First-principles data

Formula	Symmetry	Method	Result
hexagonal WYGe3	P63/mmc	DFT (r2SCAN)	yttrium 4d occupation number per atom 2.0; yttrium 4d band centre (filled states only, Fermi level at zero) -3.83 eV; tungsten 5d occupation number per atom 5.2; tungsten 5d band centre (filled states only, Fermi level at zero) -3.19 eV; germanium 4s occupation number per atom 1.3; germanium 4s band centre (filled states only, Fermi level at zero) -9.74 eV
triclinic C14H9CuN6S	P-1	r2SCAN+rVV10	hydrogen 1s occupation number per atom 0.6; DOS-weighted average of E − E_VBM over occupied H 1s states -6.96 eV; sulfur 3p occupation number per atom 4.3; DOS-weighted average of E − E_VBM over occupied S 3p states -4.13 eV